Simulation summary

OH/H-terminated AlN(10-10) (one OH on each surface Al, one H on each surface N), band of the Al-O stretch of OH bonded to Al (mixed with the bend of OH bonded to Al; 3 modes per cell) at the reacting site before the step O-H* + SiMe3(NMe2) → O-SiMe3* + HNMe2, 0.9 nm² supercell / rev-vdW-DF2 / mean bond distance of the stretching bonds 1.752 Å
OH-terminated α-cristobalite SiO₂(101) with 4.9 single Si-OH groups per nm², band of the O-H stretch of weakly hydrogen-bonded OH bonded to Si (one mode per cell) at the reacting site after the step Y-O-H* + HfCl4 → Y-O-HfCl3* + HCl (earlier: YCp3 binds at O-H and loses Cp as CpH, then H2O replaces the grafted group's Cp with OH, releasing CpH (twice)), 1.6 nm² supercell / r2SCAN+rVV10 (remark: one OH had gained or lost an atom beforehand, which the equation doesn't show; the product may have lower forms) / mean bond distance of the stretching bonds 0.964 Å / Cartesian spring constant between the bonded atoms along the internuclear axis 48.1 eV/Å² / H···Cl hydrogen-bond length 2.47 Å